Calculated properties

crystal  symmetry  case  theory  result
Al27Pt9Y4  C2/m, monoclinic  (001) face  the study of adsorption in HSE06+D4 (starting from r²SCAN's structures)  adsorption energy of CO by HSE06+D4 -1.07 eV
Mg6Be6PbSn11P24  C2  -  r²SCANh  theoretical band gap 1.61 eV
AgGa2LiO4  Pc, monoclinic  -  HSE  volume 12.4 Å³ per atom
MoSb3  Cmce, orthorhombic  -  HSE  theoretical band gap 0.00 eV
Hf2N4NaTa  P6_3/mmc, hexagonal  -  r²SCAN  net moment 0.00 μB per atom
LaPd2Pb  Pmma  -  r²SCAN  bulk modulus 77 GPa
α-NaVO3  C2/c  -  GGA-PBEsol  shear modulus 18 GPa; Young's modulus 46 GPa
Mg2O6PbZr  R3, rhombohedral  (0001) face  r²SCAN  surface energy 1.13 J/m²
AcLi6Sb3  R-3m, rhombohedral  elements: metals  r²SCAN+rVV10  energy of the cheapest swap of two unlike atoms 2.41 eV
BaCuSi  C2/m  -  r²SCAN  volume 25.9 Å³ per atom
Ba5LaO18Ta4Zn2  P3, trigonal  -  r²SCAN  theoretical band gap 0.00 eV
Hf7Hg6Ti2  P-3c1, trigonal  -  r²SCAN  density 13.15 g/cm³; energy above competing phases 137 meV/atom; cohesive energy 3.79 eV/atom; states at Fermi level 0.56 per eV per atom